Calculated properties

crystal	case	functional	result
monoclinic Ga$_{2}$O$_{3}$	substitutional magnesium impurity at the gallium site, charge +1, spin 1, on the Ga site with 6 O at a mean 2.00 Å, about C1 symmetry	PBEsol on HSE06 geometries	spin population summed over all Ga atoms -0.03 electrons; spin population summed over all Mg atoms -0.01 electrons; spin population summed over all O atoms 2.04 electrons
GaN	substitutional sodium impurity at the gallium site, charge -1, spin 1/2, about Cs symmetry	r²SCAN on HSE06 geometries	spin population summed over all Ga atoms -0.02 electrons; spin population summed over all N atoms 1.00 electrons; spin population summed over all Na atoms 0.02 electrons